Calculations on a neutral Pd vacancy in Hf2MoPd (space group Fm-3m) (32-atom cell, from the pure elements) with DFT-HSE06 (remark: doubtful: it includes the strain energy of another functional's geometry) yield a formation energy of 3.67 eV.
With DFT-PBEsol, we obtain for neutral Na on the K site in KNa2PO3S (space group Cm) (32-site supercell, all Δμ = 0 relative to the elemental phases) a formation energy of 0.46 eV.
With PET-MAD-S 1.6 (machine-learned potential), we obtain for a neutral Pb-on-Sc antisite in ScPd2Pb (space group Fm-3m) (32-atom cell, from the pure elements) a formation energy of 2.59 eV.
Calculations on a neutral vacancy on the Hf sublattice in Hf2GaC (hafnium gallium carbide) (space group R-3m) (28-site supercell, all Δμ = 0 relative to the elemental phases) with DFT-PBEsol yield a formation energy of 5.37 eV.
Calculations on a neutral vacancy on the Te sublattice (site 3 of 5) in La4AsTe7 (space group P-4m2) (24-site supercell, all Δμ = 0 relative to the elemental phases) with PET-OMAD-S (machine-learned potential) yield a formation energy of 0.03 eV.
Calculations on a neutral vacancy on the Sn sublattice (6-fold site) in Mn3Sn2S2 (manganese tin sulfide) (space group R-3m) (28-site supercell, all Δμ = 0 relative to the elemental phases) with TM (remark: doubtful: it includes the strain energy of another functional's geometry) yield a formation energy of 3.12 eV.
Calculations on a neutral vacancy on the Zr sublattice in Zr-Cu-Zn compound ZrCu4Zn (space group F-43m) (24-site supercell, all Δμ = 0 relative to the elemental phases) with r2SCAN-L (remark: doubtful: it includes the strain energy of another functional's geometry) yield a formation energy of 2.21 eV.
Calculations on a neutral vacancy on the Sn sublattice (next to 2 S and 4 Se) in Sn3PtS4Se4 (space group Pm) (24-site supercell, all Δμ = 0 relative to the elemental phases) with HSE06+D3(BJ) (remark: doubtful: it includes the strain energy of another functional's geometry) yield a formation energy of 4.47 eV.
Calculations on a neutral vacancy on the Ag sublattice in Ag2MnSbSe4 (space group Pmn21) (32-site supercell, all Δμ = 0 relative to the elemental phases) with DFT-r2SCAN yield a formation energy of 0.41 eV.
With PET-OMat-S (machine-learned potential), we obtain for a neutral H interstitial in ScHfPt6 (space group P4/mmm) (32-atom cell, from the pure elements) a formation energy of 0.40 eV.
With DFT (LDA), we obtain for a neutral Ni-on-Ir antisite (8-fold site) in Ir2PtNiAl4 (space group P4mm) (32-atom cell, from the pure elements) (remark: doubtful: it includes the strain energy of another functional's geometry) a formation energy of 0.73 eV.
With DFT-HSE06, we obtain for a neutral vacancy on the O sublattice in Cs2OsO2F4 (space group C2/m) (36-site supercell, all Δμ = 0 relative to the elemental phases) (remark: doubtful: it includes the strain energy of another functional's geometry) a formation energy of 2.48 eV.
Calculations on a neutral vacancy on the S sublattice in InGaSSe (space group Pmn21) (32-site supercell, all Δμ = 0 relative to the elemental phases) with SOGGA11 (remark: doubtful: it includes the strain energy of another functional's geometry) yield a formation energy of 1.75 eV.
Calculations on a neutral vacancy on the B sublattice in tetraberyllium boride (Be4B) (space group P4/nmm) (B-rich environment, 40 atoms per supercell) with DFT-PBEsol yield a formation energy of 2.21 eV.
With PET-OMat-S (machine-learned potential), we obtain for neutral Ge on the As site in BeCdGe2As4 (space group I-4) (32-site supercell, all Δμ = 0 relative to the elemental phases) a formation energy of 0.70 eV.
With AM05, we obtain for a neutral interstitial Ar atom in Cs-Rb-Ag-Bi compound Cs3RbAg2Bi2 (space group Pm) (32-site supercell, all Δμ = 0 relative to the elemental phases) (remark: doubtful: it includes the strain energy of another functional's geometry) a formation energy of 0.93 eV.